Simulation summary

## KMnF4 (P21/c), neutral K interstitial, 24-atom cell, from the pure elements
HSE06 results
remark: doubtful: it includes the strain energy of another functional's geometry
formation energy: -0.2 eV

## NiCuZnAl (P4mm), neutral Cu vacancy, 32-atom cell, from the pure elements
PET-OMAD-S (machine-learned potential) results
formation energy: 0.6 eV

## LaPtNiAl (R3m), neutral Ni self-interstitial, 32-atom cell, from the pure elements
HSE06 results
remark: doubtful: it includes the strain energy of another functional's geometry
formation energy: 0.7 eV

## IrCu$_2$Al$_9$ (P4/mmm), neutral Al antisite on the Cu site, 48-atom cell, from the pure elements
r²SCAN+SOC results
remark: doubtful: it includes the strain energy of another functional's geometry
formation energy: 0.2 eV

## ScAgGa (P$\bar{6}$m2), neutral Ag antisite on the Ga site, 36-atom cell, from the pure elements
r²SCAN results
formation energy: 1.1 eV

## Ga$_2$Al$_2$N$_3$As (Cm), neutral Al antisite on the Ga site (site 4 of 4), 32-atom cell, from the pure elements
vdW-DF2 results
remark: doubtful: it includes the strain energy of another functional's geometry
formation energy: -1.9 eV

## Fe$_7$NiB$_4$ (Amm2), neutral Fe vacancy (site 2 of 5), 36-atom cell, from the pure elements
r²SCAN results
formation energy: 2.1 eV

## BaPbZr$_2$O$_6$ (Cm), neutral O vacancy (site 3 of 4), 30-atom cell, from the pure elements
r²SCAN+rVV10 results
formation energy: 5.5 eV

## Sc$_5$Rh$_2$Au (Fmmm), neutral Au self-interstitial, 32-atom cell, from the pure elements
r²SCAN+SOC results
remark: doubtful: it includes the strain energy of another functional's geometry
formation energy: 0.5 eV

## V2FePt6 (P-62m), neutral Fe-on-V antisite, 27-atom cell, from the pure elements
SevenNet-l3i5 (machine-learned potential) results
remark: not the ground state
formation energy: 0.6 eV

## Ti$_3$IrRhIn$_3$ (P$\bar{6}$), neutral Rh antisite on the In site, 24-atom cell, from the pure elements
LAK results
remark: doubtful: it includes the strain energy of another functional's geometry
formation energy: -0.7 eV

## Nb$_4$Ru (P$\bar{1}$), neutral Nb vacancy (next to 12 Nb and 2 Ru), 35-atom cell, Ru-rich
vdW-DF2 results
remark: doubtful: it includes the strain energy of another functional's geometry
formation energy: 2.0 eV

## MgInGaTe$_4$ (I$\bar{4}$), neutral Ga antisite on the In site, 35-atom cell, from the pure elements
r²SCAN+SOC results
remark: doubtful: it includes the strain energy of another functional's geometry
formation energy: 0.2 eV

## La$_2$Y$_3$LuO$_9$ (P3m1), neutral Y vacancy (site 2 of 3), 45-atom cell, from the pure elements
r²SCAN results
formation energy: 13.9 eV

## Au5Ag2 (P-1), neutral Au-on-Ag antisite, 28-atom cell, Ag-rich
HSE06 results
remark: doubtful: it includes the strain energy of another functional's geometry
formation energy: 0.2 eV

## ordered In$_{0.25}$Al$_{0.75}$P (R3m), neutral Al vacancy (site 1 of 3), 32-atom cell, from the pure elements
PBEsol results
formation energy: 4.7 eV

## Ba2GaSi3 (Fmmm), neutral Ga interstitial, 24-atom cell, from the pure elements
OFR2 results
remark: doubtful: it includes the strain energy of another functional's geometry
formation energy: 3.4 eV

## ordered KNaS$_{0.5}$Se$_{0.5}$ (P4mm), neutral K vacancy (13-fold site), 24-atom cell, from the pure elements
r²SCAN+D4 results
formation energy: 3.3 eV

## KBiSTe (R3m), neutral Te vacancy, 28-atom cell, from the pure elements
r²SCAN results
formation energy: 1.9 eV

## Y$_8$SbTe$_4$Se$_3$ (R$\bar{3}$m), neutral interstitial C atom, 32-atom cell, from the pure elements
SOGGA11 results
remark: doubtful: it includes the strain energy of another functional's geometry
formation energy: 2.0 eV

## LaRh2PtB (P4/mmm), neutral Pt vacancy, 30-atom cell, from the pure elements
PET-OMAD-S (machine-learned potential) results
formation energy: 0.5 eV

## SrAgO$_2$ (P4/mmm), neutral O vacancy, 32-atom cell, from the pure elements
HSE06 results
remark: doubtful: it includes the strain energy of another functional's geometry
formation energy: 1.1 eV

## NaBiHf2O6 (C2/m), neutral O vacancy (2-fold site), 30-atom cell, from the pure elements
r²SCAN results
remark: doubtful
formation energy: 4.6 eV

## B$_3$NPAs (Cm), neutral B antisite on the As site, 24-atom cell, from the pure elements
optB86b-vdW results
remark: doubtful: it includes the strain energy of another functional's geometry
formation energy: 0.0 eV

## yttrium scandate (R3), neutral Sc vacancy (site 2 of 2), 30-atom cell, from the pure elements
LDA results
remark: doubtful: it includes the strain energy of another functional's geometry
formation energy: 13.6 eV

## Hf$_3$AuCu$_2$Zn$_3$ (P31m), neutral Cu vacancy, 27-atom cell, from the pure elements
PET-OMat-S (machine-learned potential) results
formation energy: 1.5 eV

## KLaIn$_2$Cl$_6$ (R3), neutral Cl vacancy (site 1 of 2), 30-atom cell, from the pure elements
HSE06 results
formation energy: 4.0 eV

## ScZr2Al (P4/mmm), neutral N interstitial, 32-atom cell, from the pure elements
PBEsol results
formation energy: -3.6 eV

## NbMo$_8$ (I4/mmm), neutral interstitial C atom, 27-atom cell, Nb-rich
r²SCAN+rVV10 results
remark: doubtful
formation energy: 1.1 eV

## HfRh$_3$B (Pm$\bar{3}$m), neutral Rh vacancy, 35-atom cell, from the pure elements
r²SCAN+rVV10 results
formation energy: 0.4 eV

## Ti$_6$FeIn$_2$ (P$\bar{6}$2m), neutral Fe antisite on the In site, 27-atom cell, from the pure elements
LDA results
remark: doubtful: it includes the strain energy of another functional's geometry
formation energy: 1.0 eV

## Y$_4$Rh$_3$Pd (P4/mmm), neutral Rh antisite on the Pd site, 32-atom cell, from the pure elements
r²SCAN results
formation energy: 0.1 eV